Calculated properties

At the rev-vdW-DF2 level, the reaction RuCl(CO)* → RuCl* + CO* on Ru(0001) shows a stretched Ru-C bond length in the TS geometry (bond breaking) of 3.75 Å, a ν_imag of the transition state (magnitude, slab frozen) of 88 1/cm, a net Bader charge of the adsorbate at the transition state of -0.63 e and a zero-point energy contribution to the forward activation barrier of -0.02 eV.